Calculated properties

gas-phase protolysis Cu(P(CH3)3)Cp + HCl → Cu(P(CH3)3)Cl + CpH / transition-state theory with Eckart tunneling on PBE0-D3(BJ)//ωB97X-D3(BJ) (remark: the same calculation in ωB97M-V missed its lab check on rates) / decadic logarithm of the reaction rate constant in cm³ per molecule per second at 100 °C in the high-pressure limit -12.5 / decadic logarithm of the reaction rate constant in cm³ per molecule per second at 200 °C in the high-pressure limit -12.8 / decadic logarithm of the reaction rate constant in cm³ per molecule per second at 300 °C in the high-pressure limit -12.9 / decadic logarithm of the reaction rate constant in cm³ per molecule per second at 400 °C in the high-pressure limit -13.0
gas-phase reaction MoO2Cl2 + CH3CH2OH → MoO2(CH3CH2O)Cl + HCl / transition-state theory with Eckart tunneling on r²SCAN-D4//ωB97X-D3(BJ) (remark: the same calculation in ωB97M-V missed its lab check on rates) / decadic logarithm of the reaction rate constant in cm³ per molecule per second at 100 °C in the high-pressure limit -16.6 / decadic logarithm of the reaction rate constant in cm³ per molecule per second at 200 °C in the high-pressure limit -16.3 / decadic logarithm of the reaction rate constant in cm³ per molecule per second at 300 °C in the high-pressure limit -16.0 / decadic logarithm of the reaction rate constant in cm³ per molecule per second at 400 °C in the high-pressure limit -15.8
gas-phase addition MoO2Cl2 + SiH3N(CH3)2 → MoO(N(CH3)2)(SiH3O)Cl2 / transition-state theory with Eckart tunneling on PBE0-D3(BJ)//ωB97X-D3(BJ) (remark: not checked against measurements; may be far slower at low pressure) / decadic logarithm of the reaction rate constant in cm³ per molecule per second at 100 °C in the high-pressure limit -18.2 / decadic logarithm of the reaction rate constant in cm³ per molecule per second at 200 °C in the high-pressure limit -17.9 / decadic logarithm of the reaction rate constant in cm³ per molecule per second at 300 °C in the high-pressure limit -17.6 / decadic logarithm of the reaction rate constant in cm³ per molecule per second at 400 °C in the high-pressure limit -17.4
gas-phase abstraction SiH(N(CH3)2)3 + NH2 → Si(N(CH3)2)3 + NH3 / transition-state theory with Eckart tunneling on r²SCAN-D4//ωB97X-D3(BJ) / decadic logarithm of the reaction rate constant in cm³ per molecule per second at 100 °C in the high-pressure limit -11.8 / decadic logarithm of the reaction rate constant in cm³ per molecule per second at 200 °C in the high-pressure limit -12.0 / decadic logarithm of the reaction rate constant in cm³ per molecule per second at 300 °C in the high-pressure limit -12.0 / decadic logarithm of the reaction rate constant in cm³ per molecule per second at 400 °C in the high-pressure limit -12.1